First-principles data

We ran DFT-r2SCAN on Te4TiZr4 in I4/m, tetragonal (wavelength: 633, thickness: 10) and found that its lowest principal plasma energy is 2.43 eV, its second-highest principal plasma energy divided by the highest is 1, its reflectance R at λ = 633 nm is 50 %, its plasmonic quality factor −ε_1/ε_2 at 633 nm is 0.07, its L* is 72 and its color coordinate a* is 4.